DFT results

TiNiSi [F-43m] was studied in PBEsol, where its density equals 5.327 g/cm^3, its avg. NN distance r_NN equals 2.389 Å, its length of lattice vector a equals 5.517 Å and its mean bond length between the Si site and its 4 nearest neighbours equals 2.389 Å.

Within PBE, TaWS₈ [P422] is found to have a density of 5.490 g/cm^3, an avg. NN distance r_NN of 2.305 Å, a length of lattice vector a of 5.552 Å, a lattice constant c of 6.096 Å and a mean bond length between the S site and its 5 nearest neighbours of 2.613 Å.

Zn₂SSe [P4̄m2] was studied in PBEsol, where its density equals 4.830 g/cm^3, its avg. NN distance r_NN equals 2.361 Å, its length of lattice vector a equals 3.889 Å, its lattice constant c equals 5.498 Å and its mean bond length between the Zn site and its 4 nearest neighbours equals 2.382 Å.

Within PBE, B1 lead monoselenide is found to have a density of 7.907 g/cm^3, an avg. NN distance r_NN of 3.109 Å, a length of lattice vector a of 6.218 Å and a mean bond length between the Se site and its 6 nearest neighbours of 3.109 Å. Experimentally, PbSe (Fm-3m) has a density of 8.1 g/cm³ (clausthalite, 288 K) and a = 6.125 Å (cubic).

half-Heusler YPdBi [F-43m] (+2% uniaxial strain along [110]) was studied in PBE, where its density equals 8.768 g/cm^3, its avg. NN distance r_NN equals 2.901 Å, its shortest Bi nearest-neighbour distance equals 2.902 Å, its longest Bi–neighbour distance in the first coordination sphere equals 2.937 Å and its average lateral strain equals -0.552 %.

FeNiB₂ [I4₁md] was studied in PBEsol, where its density equals 7.282 g/cm^3 and its avg. NN distance r_NN equals 1.933 Å.

Within rev-vdW-DF2, AlBNSb [P3m1] is found to have a density of 4.253 g/cm^3, an avg. NN distance r_NN of 2.074 Å, a length of lattice vector a of 2.966 Å, a lattice constant c of 17.79 Å and a mean bond length between the Sb site and its 3 nearest neighbours of 2.716 Å.

Within r2SCAN, Sn₃PbSeS₃ [Imma] is found to have a density of 5.950 g/cm^3, an avg. NN distance r_NN of 2.933 Å, a length of lattice vector a of 8.359 Å, a unit-cell parameter b of 11.80 Å and a lattice constant c of 8.354 Å.